Within RPBE, boundary diffusion of Si along the Σ5 (001) TGB in face-centered cubic Ir (remark: the same calculation in r2SCAN missed its lab check) is found to have a segregation energy from its most stable site in bulk Ir (negative if bound) of -0.73 eV.